Calculated properties

According to r²SCAN+rVV10, a surface As atom (bonded to 2 Ga and As; 1.0 Å above the adsorbate-free surface's top heavy atom) beside reacted N2O (split into N2 (with no bond to the surface) and O (on Ga)) on bare GaAs(110) (coverage 0.74 per nm²) (remark: other products may be lower) has a length of the As–Ga bond of 2.58 Å and a bond distance R(As–As) of 2.64 Å.